| Crystal | Space group | System | Method | Remark | Work function [eV] |
|---|---|---|---|---|---|
| (1 1 0) Heusler MgPd2Sb surface | - | film thickness 4.6 Å | HSE03+SOC | - | 4.1 |
| MnAu3 | - | (100) slab, thickness ~8 Å, Ag replacing the outermost Au atoms | r2SCAN | - | 4.3 |
| Ti2ZnAl3 | P63/mmc | (10-10) surface, 13.3 Å film | BEEF-vdW | - | 4.3 |
| ordered In0.25Ga0.75Se | - | point defect Ge_Ga (site 3 of 3) in a sheet, substituted fraction x = 1/12 | PBEsol | - | 4.3 |
| (0 0 1) tetragonal YCu4 surface | I4/mmm | film thickness 4.4 Å | r²SCAN+D3(BJ)-ATM | - | 3.3 |
| (1 0 0) tetragonal Ni4Cu3Zn surface | I4/mmm | film thickness 5.9 Å | HISS | doubtful: the cells may be in different spin or electronic states, so their differences needn't come from the stated change | 4.9 |
| (1 0 0) tetragonal AgIn8 surface | I4/mmm | film thickness 9.8 Å | r2SCAN | - | 4.0 |
| (1 1 0) monoclinic Ti3Al7 surface | C2/m | film thickness 3.7 Å | r2SCAN | - | 4.2 |
| TiIrPt | P63/mmc | (10-10) surface, 11.3 Å film | optB88-vdW | - | 3.8 |
| LiRuO3 | R-3c | (11-20) surface, 5.1 Å film | PBEsol | - | 5.4 |
| L12 PuPd3 | Pm-3m | (111) surface, 4.7 Å film | MS0 | - | 3.9 |
| (0 0 1) monoclinic TiAgIn surface | C2/m | film thickness 9.6 Å | HSE06 | doubtful: a label or description may not fit the structure that was computed | 4.3 |
| PdNiSn4 | P4/mmm | (101) surface, 11.0 Å film | HSE06 | - | 4.3 |
| (1 0 0) orthorhombic La3Pd surface | Pnma | film thickness 7.2 Å | HISS | - | 2.8 |
| (0 0 1) orthorhombic Ta5Ru6Ni surface | Immm | film thickness 6.4 Å | r2SCAN | - | 4.8 |
| Sc2InS | - | (11-20) slab, thickness t ≈ 9 Å (ordered-cell indices) | MS-PBEl | - | 2.7 |
| (11-20) rhombohedral NiAgAl3 surface | R3m | film thickness 8.5 Å | PBEsol | - | 4.2 |
| (11-20) rhombohedral Mg4Ag3Sn surface | R-3m | film thickness 7.1 Å | LDA | - | 3.9 |
| Ru2Al3 | I4/mmm | (110) surface, 6.5 Å film | PBEsol | - | 4.6 |
| Mg2Y3Sc | - | (101) film, about 14 Å thick ({301} on the underlying tetragonal axes) | BLYP | - | 2.1 |
| TiRuRhZn | - | (110) slab, thickness ~9 Å, Ag replacing the outermost Rh atoms | HSE06 | - | 4.7 |
| (0 0 1) monoclinic TiPt2Zn2 surface | C2/m | film thickness 13.3 Å | HSE06 | - | 4.6 |
| Hf3ZrSeTe7 | - | point defect Bi_Hf (site 1 of 3) in a sheet, substituted fraction x = 1/12 | HSE06 | doubtful | 5.4 |
| (1 0 0) tetragonal ordered In0.6Al0.4Sb surface | I-4m2 | film thickness 6.8 Å | PBEsol | doubtful | 4.7 |
| (1 0 0) tetragonal FeIr2Rh surface | I4/mmm | film thickness 5.7 Å | PBEsol | - | 5.2 |
| (0 0 1) monoclinic La4RhIn surface | C2/c | film thickness 11.2 Å | r2SCAN | - | 2.7 |
| HfIr2In | I4/mmm | (100) surface, 6.4 Å film | MS-PBEl | - | 4.2 |
| (0 0 1) monoclinic Ni8Ga2Sb surface | C2/m | film thickness 16.4 Å | r2SCAN | - | 4.5 |
| (10-10) hexagonal Mg3Sc3CuGe2 surface | P-62m | film thickness 6.0 Å | r2SCAN | - | 3.4 |
| titanium(IV) selenide | - | point defect As_Se in a sheet, substituted fraction x = 1/24 | BEEF-vdW | - | 5.8 |
| (1 1 0) monoclinic SrY4Se5 surface | C2/m | film thickness 7.7 Å | PBEsol | - | 3.3 |
| (0 0 1) monoclinic Au3Ag4In2 surface | C2/m | film thickness 8.2 Å | LDA | - | 4.7 |